DFT results

gaseous Mo(MeCp)(CO)2(NO)⁺, doublet, cation of: dicarbonyl(methylcyclopentadienyl)(nitrosyl)molybdenum
functional: ωB97X-D3(BJ)
Hirshfeld spin population per carbonyl ligand: 0.14
Hirshfeld spin population on the nitrosyl ligand: -0.22